Simulation summary

Calculations on the reaction O-B(OMe)2* + H2O → O-B(OH)(OMe)* + MeOH (co-reactant's ligand exchange; following O-H* + B(OMe)3 → O-B(OMe)2* + MeOH; the grafted B is bonded to one O of the surface) on low-cristobalite SiO2(101) carrying 4.9 single (Q³) SiOH groups per 100 Å² (1.63 nm² supercell) with transition-state theory on r2SCAN+rVV10 (remark: this method missed its lab check on barriers; a higher saddle may lie on the way; the products lie above the transition state) yield a lg(k/s⁻¹) for passage over the barrier from the adsorbed state at 300 °C of 5.8 and a lg(k/s⁻¹) for passage over the barrier from the adsorbed state at 400 °C of 6.6.